compound & space group & method & lowest optical phonon at the zone centre (negative if imaginary) [cm⁻¹] \\
\hline
tetragonal Ba$_{4}$Ge$_{3}$O$_{10}$ & I4/mmm & rigid-ion Morse (force field) & 62.17 \\